Computed values

compound; space group; system; theory; theoretical smallest direct gap [eV]
K1 O1 Tl1; C2/m; uniaxial [100] strain of +1.6%, laterally clamped; vdW-DF; 1.569